First-principles data

ZrSiO4 in the amorphous state, reaction Zr-O + H2O → Zr-OH + H-O of one molecule with one Zr-O bond, at one 2.07 Å bond picked for a low transition state, with the attacked Zr bonded to 5 O, and the leaving O to 3 Zr at angles of 99° and 155° to the bond, before the molecule comes; r²SCAN+rVV10 (remark: a learned potential made the glass); Bader charge on the attacked Zr atom: 2.64 e; partial charge (Bader) on the leaving O: -1.32 e
ZrO2 in the amorphous state, reaction Zr-O + HCl → Zr-Cl + H-O of one molecule with one Zr-O bond, in the final state, for one site chosen for a low-lying TS (bond length 2 Å, attacked Zr neighbors: 6 O, leaving O neighbors: 2 Zr, Zr–O–Zr angle: 146°); r²SCAN+rVV10 (remark: a learned potential made the glass; other bonds change too; the molecule falls apart with next to no barrier; the attacked bond doesn't fully break); Bader charge on the attacked Zr atom: 2.62 e; partial charge (Bader) on the leaving O: -1.36 e; net atomic charge of the molecule's Cl from Bader analysis: -0.69 e; net atomic charge of the transferred H from Bader analysis: 0.64 e